DFT results

| Compound | Space group | Method | Y local moment [μB] | U local moment [μB] |
|---|---|---|---|---|
| Rb2 S4 U1 Y1 | P2/m | r2SCAN+rVV10 | 0.03 | 2.56 |